DFT results

| Compound | Space group | Method | Remark | Formation energy [eV/atom] |
|---|---|---|---|---|
| tetragonal RuRh₂Pd | #123 | HSE06 | doubtful: it includes the strain energy of another functional's geometry | 0.0 |
| rhombohedral Ta₂TiNb₃ | #166 | HSE06 | - | 0.1 |
| orthorhombic Ti₃Ni₃In₂Ga | #38 | LDA | doubtful: it includes the strain energy of another functional's geometry | -0.4 |
| orthorhombic Ti₃GeO₈ | #47 | BEEF-vdW | - | -2.7 |
| hexagonal YRuGa | #187 | HSE06 | doubtful: it includes the strain energy of another functional's geometry | -0.6 |
| tetragonal Fe₅SiAs | #123 | HSE06 | doubtful: it includes the strain energy of another functional's geometry | 0.1 |
| cubic Mg₄LaY | #216 | mBEEF | - | -0.1 |
| PtNiGa | P63/mmc | PBEsol | - | -0.5 |
| hexagonal La₂ZnCd₃ | #187 | LDA+SOC | doubtful: it includes the strain energy of another functional's geometry | -0.3 |
| CuAuSn | F-43m | r²SCAN+D3(BJ) | doubtful: it includes the strain energy of another functional's geometry | 0.0 |
| orthorhombic Cs₂ZrSe₃ | #63 | r2SCAN | - | -1.6 |
| Ti6AgSb2 | P-62m | PET-OMAD-S (machine-learned potential) | - | -0.3 |
| monoclinic GaAt₃ | #12 | HSE06+D3(BJ) | - | -0.6 |
| rhombohedral CsTl₂BiF₆ | #146 | r2SCAN | - | -2.4 |
| monoclinic MgZn₂Cl₆ | #12 | PET-OMat-S+D3(BJ) (machine-learned potential) | - | -1.6 |
| orthorhombic Cu₂HgSnS₂Se₂ | #42 | MACE-MPA-0 (machine-learned potential) | - | -0.3 |
| CaMnS2O8 | C2/m | HSE06 | - | -2.0 |
| SrAuO2 | P4/mmm | r2SCAN | - | -1.6 |
| WCuIrRh | I-4m2 | r2SCAN | - | -0.2 |
| orthorhombic YTaN₂O | #46 | PBEsol | - | -2.0 |
| tetragonal Nb₃W₂Al | #123 | HSE06 | - | -0.1 |
| orthorhombic Sr₂Mg₃O₅ | #71 | LDA | doubtful: it includes the strain energy of another functional's geometry | -3.0 |
| orthorhombic Sc₂InYN₄ | #65 | TPSS | doubtful: it includes the strain energy of another functional's geometry | -1.3 |
| rhombohedral Al₇P₅Sb₂ | #160 | PET-OMat-S (machine-learned potential) | - | -0.4 |